Calculated properties

Within r2SCAN+rVV10, the cubic ScN(100)/polar orthorhombic ZrO2(100) interface is found to have a work of separation of 1.86 J/m2, a shortest interfacial contact distance of 2.02 Å and an interfacial dipole shift of -1.68 eV.
Ni(001) deposited on YPO4(100) was studied in r2SCAN+rVV10 (remark: this method failed a lab check: a work of adhesion's change between two substrates), where its work of separation equals 0.900 J/m2, its work of adhesion (limited to the metal's work of cohesion) equals 0.898 J/m2 and its equilibrium contact angle equals 134 °.
the cubic NaBr(100)/orthorhombic Sr2Si(001) interface was studied in r2SCAN+rVV10, where its work of separation equals 0.456 J/m2, its shortest interfacial contact distance equals 3.02 Å and its interfacial dipole shift equals -0.204 eV.
the cubic CoSi2(110)/cubic CaS(100) interface was studied in r2SCAN+rVV10 (remark: this method failed a lab check: work of separation), where its work of separation equals 0.704 J/m2.
Within r2SCAN+rVV10, the α-Li2O(111)/orthorhombic SrZnO2(001) interface is found to have a work of separation of 0.927 J/m2, a shortest interfacial contact distance of 1.80 Å and an interfacial dipole shift of -1.07 eV.
Within r2SCAN+rVV10, the hexagonal BN(0001)/chalcopyrite CuBS2(103) interface is found to have a work of separation of 0.334 J/m2, a shortest interfacial contact distance of 2.39 Å and an interfacial dipole shift of -0.974 eV.
the full-Heusler Co2FeAl(100)/cubic NaBr(100) interface was studied in r2SCAN+rVV10 (remark: this method failed a lab check: work of separation), where its work of separation equals 0.738 J/m2.
the cubic BaF2(110)/cubic RbH(100) interface was studied in r2SCAN+rVV10, where its work of separation equals 0.513 J/m2, its shortest interfacial contact distance equals 2.78 Å and its interfacial dipole shift equals -0.0337 eV.
Within r2SCAN+rVV10, the body-centered cubic K(111)/face-centered cubic Au(111) interface is found to have a work of separation of 1.31 J/m2, a shortest interfacial contact distance of 3.06 Å and a contact potential difference Φ(film) − Φ(substrate) of -2.96 eV.
P4/mmm MnAl(001) on F-43m ZnS(100), fit 2 was studied in r2SCAN+rVV10 (remark: this method failed a lab check: work of separation), where its work of separation equals 2.20 J/m2.
Within r2SCAN+rVV10, the hexagonal AlB2(0001)/hexagonal HfB2(10-11) interface is found to have a work of separation of 3.36 J/m2, a shortest interfacial contact distance of 1.81 Å and a contact potential difference Φ(film) − Φ(substrate) of 1.69 eV.
Within r2SCAN+rVV10, the trigonal SrSb2O6(10-11)/anosovite-type Ta3N5(001) interface, lattice match 2 is found to have a work of separation of 2.18 J/m2, a shortest interfacial contact distance of 2.01 Å and an interfacial dipole shift of 0.573 eV.
Within r2SCAN+rVV10, the pyrochlore-type La2Zr2O7(110)/orthorhombic ZnAs(010) interface is found to have a work of separation of 0.636 J/m2, a shortest interfacial contact distance of 1.92 Å and an interfacial dipole shift of -1.29 eV.
the stannite-type Cu2CdSnTe4(001)/cubic PbS(100) interface was studied in r2SCAN+rVV10, where its work of separation equals 0.563 J/m2, its shortest interfacial contact distance equals 2.27 Å and its interfacial dipole shift equals 0.709 eV.
the orthorhombic BaCO3(101)/tetragonal Sr2TiO4(001) interface was studied in r2SCAN+rVV10, where its work of separation equals 0.638 J/m2, its shortest interfacial contact distance equals 2.51 Å and its interfacial dipole shift equals 0.168 eV.
Within r2SCAN+rVV10, the tetragonal Nb5Si3(110)/NaCl-type LiI(110) interface (remark: this method failed a lab check: work of separation) is found to have a work of separation of 0.994 J/m2.